[r2SCAN on r2SCAN+rVV10 geometries] amorphous InGaZnO₄ with 6.9 OH groups/nm², surface Ga atom (bonded to 3 O, and to C of the adsorbate; 2.0 Å below the adsorbate-free surface's top heavy atom) beside reacted AlEt3 (split into C4H10Al (on O) and C2H5 (on Ga)), surface concentration Γ = 0.86 nm⁻² (remark: one small patch, and a learned potential made the glass; the surface is metastable, as it has a lower form; other products may be lower): net Bader charge of the gallium atom in the ground state = 1.68 e, atoms-in-molecules (AIM) charge on Ga with the core vacancy present and its charge counted = 2.01 e
[r²SCAN] β-Ga2O3 (space group C2/m), Si on Ga's site next to interstitial H, charge 0, on the Ga site with 4 O at 1.84 to 1.87 Å, atom: Ga with 1 H at 1.74 Å and 4 O at 1.86 to 1.93 Å, 1.7 Å from the defect: net Bader charge on Ga in the ground state = 1.89 e, Bader charge difference Δq of Ga (defective minus pristine crystal) = -0.02 e
[r²SCAN] wurtzite GaN (space group P63mc), O on N's site, charge +1: Ga Bader charge averaged over 4 atoms located 2.0 Å from the center of the defect = 1.65 e, N Bader charge averaged over 11 atoms located 3.2 Å from the center of the defect = -1.61 e
[r2SCAN on r2SCAN+rVV10 geometries] clean (110) surface of GaAs, surface Ga atom (bonded to 2 As, and to 2 O of the adsorbate; 0.6 Å below the adsorbate-free surface's top heavy atom) beside reacted O3 (split into O2 (on As and Ga) and O (on Ga)), surface concentration Γ = 0.74 nm⁻² (remark: other products may be lower): net Bader charge of the gallium atom in the ground state = 1.17 e, atoms-in-molecules (AIM) charge on Ga with the core vacancy present and its charge counted = 1.23 e